Simulation summary

Si–Ge hydrolysis (cluster: Si(GeH<sub>3</sub>)(OH)<sub>2</sub>-GeH<sub>3</sub>, model for: SiGe, reagent and solvent: water), model with 3 extra explicit waters, reacting associatively in pure water; ωB97M-V/SMD//B3LYP-D4 (remark: this method missed its lab check; the change with temperature is unreliable; ωB97M-V's barriers for Ge and SiGe are far above those from measured etch rates); activation free energy at 80 °C (largest rise from the reactants or any earlier minimum) 88.6 kJ mol⁻¹; log10 of the Eyring rate constant per bond (s⁻¹) in pure water at 80 °C -0.2; activation free energy at 160 °C (largest rise from the reactants or any earlier minimum) 103.8 kJ mol⁻¹; log10 of the Eyring rate constant per bond (s⁻¹) in pure water at 160 °C 0.4
reaction Co(CH3C(O)CHC(CH2)O)(acac)2* → Co(acac)2* + CH3C(O)CHC(CH2)O* on Al/Co-terminated CoAl(110), acac: acetylacetonate; harmonic transition-state theory on optB88-vdW//rev-vdW-DF2 (remark: the same calculation in rev-vdW-DF2 missed its lab check on barriers; close to its periodic image, so may depend on the cell's size; no saddle was found on the path); base-10 logarithm of the forward reaction rate constant in s⁻¹ at 200 °C 11.7; base-10 logarithm of the forward reaction rate constant in s⁻¹ at 300 °C 12.2; base-10 logarithm of the forward reaction rate constant in s⁻¹ at 400 °C 12.5; log₁₀(k_−1/s⁻¹), reverse step, per site with θ = 1 for each reacting adsorbate, T = 300 °C 7.7
HCOOH(ads) → CHOH(ads) + O(ads) on Ru(0001) at a CO precoverage of 9.8 nm⁻², surface cell area 1.02 nm²; r2SCAN+rVV10//rev-vdW-DF2 (remark: not checked against measurements); ΔE of reaction with adsorbates at infinite separation -0.02 eV
H-passivated Si(111) surface with one H per top-layer Si, ordered monolayer of the alkyne C10H18 (Si-H* + R-C≡CH → Si-CH=CHR*, R = octyl); r2SCAN+rVV10 on rev-vdW-DF2 geometries (remark: not checked against measurements; a small difference, which magnifies errors); reaction energy per additional molecule as coverage goes from 3.13 to 3.91 nm⁻² (negative if favourable) -3.3 eV; reaction energy per additional molecule as coverage goes from 3.91 to 5.21 nm⁻² (negative if favourable) -1.4 eV
F-doped amorphous Ga-Zn-O (one F_O, Ga:Zn = 5:1), on a threefold-coordinated O site with Ga neighbors at 1.83, 1.86 and 1.93 Å in the pristine host; DD-PBE0 (remark: a learned potential made the glass; not checked against measurements; one site in one model); energy change on filling the oxygen vacancy from ½F<sub>2</sub> (charge 0 before and +1 after, Fermi level at the conduction band edge, negative if favourable) -3.03 eV; energy change on filling the oxygen vacancy from ½F<sub>2</sub> (charge +2 before and +1 after, Fermi level at the conduction band edge, negative if favourable) -6.26 eV
rearranged form of bare β-Si3N4(0001), after replacing 2 N by 3 O at 5.3 places per nm², reaction 2 N(surface) + 3/2 O2(g) → 3 O(surface) + N2(g), 1.50 nm² cell; RPBE//r2SCAN+rVV10 (remark: not checked against measurements; a rebuilt layer, which a real surface needn't reach; its edge-sharing tetrahedra may be unusually reactive; the slab may be too thin); cumulative average reaction energy up to this coverage, starting from zero -9.98 eV
hydrogenated amorphous silicon carbide (SiC:H) with 42% H (modelled as Si40C44H60), reaction Si-H + H2 → Si-H + H2 of one molecule with one Si-H bond, at one 1.49 Å bond picked for a low transition state, with the attacked Si bonded to 1 H and 3 C, and the leaving H to 1 Si, in the product; r2SCAN+rVV10 (remark: the glass is a bond-switching model); Si–H attack distance (target atom to the attacking atom of the molecule) 1.49 Å
ZrB2 (P6/mmm), AlB2-type structure; DFT-PBEsol; unit-cell edge length a 3.156 Å; cell length c 3.508 Å; vs experimental value: a = 3.2, c = 3.5 Å (hexagonal)
hydroxylated m-ZrO<sub>2</sub>(-111), bridging OH coverage 4.5 nm⁻², reaction O-H* + Ru(EtCp)(NC4H4) → O-Ru(NC4H4)* + EtCpH (Ru(EtCp)(NC4H4) = (ethylcyclopentadienyl)(pyrrolyl)ruthenium), surface cell area 1.33 nm², p = 10 Pa; transition-state theory on r2SCAN+rVV10 (remark: this method missed its lab check on sticking probabilities; a higher saddle may lie on the way; with estimated vibrations); log10 of the pre-exponential factor for the reaction from the adsorbed state in s⁻¹ at 250 °C 14.1; log10(k/s⁻¹) from the adsorbed state at 250 °C -4.5
α-cristobalite SiO<sub>2</sub>(101) surface with 4.9 single silanol groups per nm², C atom (in a molecule with no bond to the surface; bonded to N and 2 C; C-N 1.36 Å, C-C 1.40 to 1.41 Å) of intact adsorbed benzotriazole, at a coverage of 0.61/nm²; HSE06 ΔSCF on r2SCAN+rVV10 geometries (remark: its lab check passed, but had no case like this); C 1s core ionization energy (relative to the vacuum level of the surface with no adsorbate, calibrated using one experimental peak) 291.84 eV
single Ir adatom at a type-A step edge (square microfacet) of Rh(111); transition-state theory on RPBE with PBEsol's prefactor (remark: the same calculation in r2SCAN+rVV10 missed its lab check on barriers; the adatom is metastable, as it's lower once it enters or rearranges the surface); Γ<sub>edge</sub> per path for hops along the step foot at 25 °C 0.016 s⁻¹; Γ<sub>edge</sub> per path for hops along the step foot at 100 °C 12 s⁻¹; Γ<sub>edge</sub> per path for hops along the step foot at 250 °C 24000 s⁻¹; Γ<sub>edge</sub> per path for hops along the step foot at 400 °C 1.6e+06 s⁻¹
Si-terminated Mo<sub>3</sub>Si(110) with one Mo atom 0.6 Å below the surface replaced by Ni; rev-vdW-DF2; perpendicular height of nickel measured from the outermost atoms of the clean surface -0.72 Å; distance of Ni from the ideal lattice position 0.32 Å; minimum Ni–Si interatomic distance 2.51 Å; minimum Ni–Mo interatomic distance 2.60 Å; Bader charge of the nickel atom -0.16 e; greatest distance moved by a host atom 0.08 Å
TiN(111) + 1 ML O (next-layer N sites) + 1/3 ML H (on O), tricarbonyl(trimethylenemethane)ruthenium adsorbed on a full inhibitor layer of trimethoxy(propyl)silane (bound by Si(nPr)(OMe)3 + H* → SiC5H13O2* + CH4O; 1.8 per nm²), 1.62 nm² supercell; r2SCAN+rVV10; shortest distance from the molecule's C to an inhibitor's H 2.65 Å; Ru height of the precursor above the pristine layer's top heavy atom 0.6 Å; net Bader charge of the adsorbed molecule 0.00 e
CoCl<sub>2</sub>(10-14) with an extra CoCl<sub>2</sub> formula unit, reaction Co(acac)* + Cl* → CoCl(acac)(g) at the added Co atom (originally bonded to 4 Cl), 1.49 nm² surface cell; r2SCAN+rVV10 (remark: not checked against measurements); E<sub>des</sub> of the etch product 1.80 eV
amorphous TiO<sub>2</sub> with 4.1 OH/nm², (ethylcyclopentadienyl)(pyrrolyl)ruthenium adsorbed, 1.46 nm² supercell; transition-state theory on optB88-vdW//r2SCAN+rVV10 (remark: not checked against measurements; one patch of a glass that a learned potential made); Arrhenius E<sub>a</sub> for molecular desorption at 250 °C 1.72 eV; lg(k<sub>des</sub>/s⁻¹), molecular desorption, T = 150 °C -1.6; lg(k<sub>des</sub>/s⁻¹), molecular desorption, T = 250 °C 2.3; lg(k<sub>des</sub>/s⁻¹), molecular desorption, T = 350 °C 5.0; lg(k<sub>des</sub>/s⁻¹), molecular desorption, T = 450 °C 6.9
Si<sub>30</sub>B<sub>8</sub>O<sub>72</sub> model of borosilicate glass with four B for every 15 Si, reaction Si-O + H2O → Si-OH + H-O of one molecule with one Si-O bond, TS, one representative site with initial d(Si–O) = 1.63 Å and ∠Si–O–Si = 124°, attacked Si neighbors 4 O, leaving O neighbors 2 Si; r2SCAN+rVV10 (remark: the glass is a bond-switching model; a higher saddle may lie on the way); Bader atomic charge Q of the attacked silicon centre 3.26 e; Bader charge of the leaving oxygen -1.55 e; Bader charge of the molecule-derived O -1.39 e; Bader charge q(H) of the transferred atom 0.67 e
Sn_W point defect in suspended monolayer 2H-WSe<sub>2</sub>; DFT-HSE06 (remark: such sites, shapes and spins missed their lab check); minimum Sn–Se distance for defect charge +1 2.66 Å; Bader charge of the Sn atom in charge state +1 1.35 e; minimum Sn–Se distance for defect charge 0 2.63 Å; Bader charge of the Sn atom in charge state 0 1.38 e; spin magnetic moment per supercell, charge state -1 1 μB; minimum Sn–Se distance for defect charge -1 2.61 Å
amorphous HfO2 with 6.7 OH per nm², surface O atom (bonded to H and Hf, and to Hf of the adsorbate; donating an H bond to O; level with the adsorbate-free surface's top heavy atom) beside intact adsorbed Hf(NMe2)4, coverage 0.84 per nm²; r2SCAN on r2SCAN+rVV10 geometries (remark: one small patch, and a learned potential made the glass; at best metastable, as a reacted form is lower; a bond of the surface opens); atoms-in-molecules (AIM) charge on O in the ground state -1.35 e; O Bader charge (core-hole state, incl. hole charge) -0.82 e
aqueous HF + Nb(O)(OH)2(NHNb(O)(OH)2) reaction that gives Nb(O)(OH)2(NH2) + Nb(O)F(OH)2, undissociated molecules at 1 mol/L in pure water, no explicit solvent; ωB97M-V/C-PCM//B3LYP-D4 (remark: checked against only a few measurements); Δ<sub>r</sub>G(25 °C) -81.8 kJ mol⁻¹
ionizing electron–Ni(CO)<sub>3</sub>(NH<sub>3</sub>) collision in the gas phase that yields the Ni(CO)<sub>3</sub> cation, a neutral NH<sub>3</sub> fragment and 2 free electrons; PBE0-D3(BJ)//ωB97X-D3(BJ) (remark: not checked against measurements; the double hybrid and the other functionals disagree); 0 K thermochemical limit for the reaction 8.46 eV
gaseous CoH2Cl, name: chlorodihydridocobalt; ωB97X-D3(BJ) (remark: a ground state's spin is unsure; a species has a lower, rearranged form); E<sub>ZPE</sub> 0.407 eV
hydroxylated (0001) surface of wurtzite ZnO with 5.6 bridging OH groups per nm², C atom (in C4H10Ga; bonded to 2 H, C and Ga; one of 2 alike) of the adsorbed product of the step O-H* + GaEt3 → O-GaEt2* + C2H6, at a coverage of 0.92/nm²; r2SCAN ΔSCF on r2SCAN+rVV10 geometries (remark: its lab check passed, but had no case like this; the slab has an unscreened polarization field; the slab's own field lowers the top's lines by roughly 0.2 eV against the substrate's; the product may have lower forms); C 1s core ionization energy (relative to the vacuum level of the surface with no adsorbate, calibrated using one experimental peak) 287.06 eV
HfO<sub>2</sub> (polar orthorhombic, Pca2_1) co-doped with Gd on 6.25% and Ce on 3.12% of cation sites, with charge-compensating vacancies on 1.56% of the O sublattice, fully relaxed Hf<sub>29</sub>Gd<sub>2</sub>CeO<sub>63</sub> supercell, one special quasi-random structure; DFT-HSE06 (remark: not checked against measurements; 4f levels left out); calculated energy gap (counting any defect levels) 3.8 eV
clean Mo(110), reaction MoCl5 → MoCl4* + Cl* at a full inhibitor layer of pinacolborane (bound by HBpin → BC6H12O2* + ½ H2; 2.6 per nm²), surface cell area 1.54 nm², p = 10 Pa; transition-state theory on optB88-vdW//r2SCAN+rVV10 (remark: not checked against measurements; a product has no bond to the surface, and might desorb; an unconfirmed saddle; each molecule is taken to wait as the bound ion; the adsorbed precursor is ionized, so this holds only at about one per cell; the product can fall back, so it assumes a further step that takes 1 s; with estimated vibrations); log10 of net reaction events per site per second at 250 °C, disregarding competing reactions -4.4; log10 of net reaction events per site per second at 400 °C, disregarding competing reactions -1.5; log10 of net reaction events per site per second at 550 °C, disregarding competing reactions -2.6
polar orthorhombic (Pca21) Hf0.5Zr0.5O2 with La on 12.5% of the cation sites and compensating vacancies on 3.12% of the O sites, (001) film at +2% biaxial strain, one quasi-random Hf14Zr14La4O62 cell, single domain, axis 1 the long one and 3 along the polarization as counted from fluorite; DFT-PBEsol (remark: not checked against measurements; the polar phase is strongly distorted); effective piezoelectric coefficient d<sub>33</sub>,f of a clamped film along the film normal -4.93 pm/V
amorphous SiO_x (x = 1.75) in a supercell of composition Si<sub>40</sub>O<sub>70</sub>, reaction Si-Si + HF → Si-F + H-Si of one molecule with one Si-Si bond, at one 2.32 Å bond picked as typical, with the attacked Si bonded to 3 O and 1 Si, and the leaving Si to 3 O and 1 Si at angles of 104°, 114° and 115° to the bond, before the molecule comes; r2SCAN+rVV10 (remark: the glass is a bond-switching model); Bader atomic charge Q of the attacked silicon centre 2.47 e; Bader charge of the leaving silicon 2.45 e
amorphous indium gallium zinc oxide with an atomic ratio of In:Ga:Zn = 2:2:1, O atom (bonded to 1 Ga and 2 Zn at 1.82 to 1.97 Å), sample 6, generated by quenching, no defect introduced; r2SCAN with semicore states (remark: such values missed their lab check; a learned potential made the glass); C_Q(¹⁷O) 4.42 MHz
crystalline Mo(C<sub>6</sub>H<sub>6</sub>)<sub>2</sub>, molecular crystal, space group Pa-3, 4 formula units per primitive cell, hypothetical packing copied from the Cr analogue; rev-vdW-DF2 (remark: the crystal wasn't fully relaxed); Mo-C bond length (avg.) 2.281 Å; smallest intermolecular C–H separation 2.81 Å; shortest H···H contact between neighboring molecules 2.31 Å; shortest C···C contact between neighboring molecules 3.77 Å
amorphous-phase Ga<sub>2</sub>O<sub>3</sub>, Ga atom (bonded to 5 O; 3.95 Å from the defect) at an O vacancy holding one H (charge +1; as H on metal; the missing O was bonded to 3 Ga; nearest metals Ga at 1.8 Å, Ga at 1.9 Å, Ga at 2.4 Å, Ga at 3.3 Å and Ga at 3.6 Å); DFT-r2SCAN (remark: not checked against measurements; a learned potential made the glass; without the cell's charged background, about 0.2 eV higher per unit of positive charge; with the core hole its sign may differ); initial-state Ga 1s core-level binding energy shift relative to the Ga average in the defect-free film 0.04 eV; Ga 1s binding energy shift in the initial-state approximation, relative to the same atom without the defect 0.20 eV
(Al,Ga):ZrO<sub>2</sub>, tetragonal P42/nmc, 6.25% Al plus 6.25% Ga cation-site substitution with compensating vacancies on 3.12% of O sites, fully relaxed Zr<sub>28</sub>Al<sub>2</sub>Ga<sub>2</sub>O<sub>62</sub> supercell, one special quasi-random structure; DFT-HSE06 (remark: not checked against measurements; the tetragonal cell is distorted, and is tetragonal only on average); pseudocubic lattice parameter, shortest axis 5.047 Å; intermediate-length cell edge in the pseudocubic setting 5.070 Å; longest edge of the pseudocubic cell 5.180 Å
F at the Cu(111)/β-Si<sub>3</sub>N<sub>4</sub>(0001) coincidence interface, A = 0.50 nm² per solute, coincidence lattice of 9:1 surface meshes, azimuthal rotation 0°, Si<sub>3</sub>N<sub>4</sub> strained by -0.3% and -0.3%; DFT-PBEsol (remark: the same calculation in r2SCAN missed its lab check; an idealized interface, with no sites tried inside the Si3N4; the conductor would break within itself first; the fracture surfaces are metastable; includes a transfer of charge that parted faces wouldn't have); Rice-Wang change in cleavage work per impurity atom (negative when embrittling), impurity left on the Si<sub>3</sub>N<sub>4</sub> side of the cleaved interface -1.37 eV
alpha-Al<sub>2</sub>O<sub>3</sub>, Mg<sub>Al</sub> defect, q = -1; DFT-r2SCAN; off-center displacement of Mg 0.06 Å